Q: What does HSE06 hybrid DFT give for a neutral O vacancy in La4In2O (I4/mmm) (35-atom cell, from the pure elements) (remark: doubtful: it includes the strain energy of another functional's geometry)?
A: The defect formation enthalpy ΔH_f is 6.05 eV.